{"formula": "LaAu4Zn6", "sg": "P-6m2", "xc": "DFT-r2SCAN", "width of the photon-energy range with hyperbolic dispersion [eV]": 0.00, "absorptive part ε_2 of the interband dielectric function averaged from 800 to 2500 nm": 51}
{"formula": "CaAgGa6", "sg": "P4/mmm", "xc": "DFT-r2SCAN", "width of the photon-energy range with hyperbolic dispersion [eV]": 0.00, "absorptive part ε_2 of the interband dielectric function averaged from 800 to 2500 nm": 36}
{"formula": "SrMg6Ag2", "sg": "P4/mmm", "xc": "DFT-r2SCAN", "width of the photon-energy range with hyperbolic dispersion [eV]": 0.00, "absorptive part ε_2 of the interband dielectric function averaged from 800 to 2500 nm": 38}
{"formula": "LaYSc2Se4", "sg": "P2/m", "xc": "DFT-r2SCAN", "width of the photon-energy range with hyperbolic dispersion [eV]": 0.00, "absorptive part ε_2 of the interband dielectric function averaged from 800 to 2500 nm": 5.8}